First-principles data

formula & space group & case & theory & computed minimum direct band gap [eV] \\
\hline
cubic K₂PtBr₆ & Fm3̄m & +1.2% shear strain between [110] and [001] & PBE0@PBE & 2.808 \\
BaZrO₂Se & P4/mmm & - & hybrid DFT (HSE06) & 3.043 \\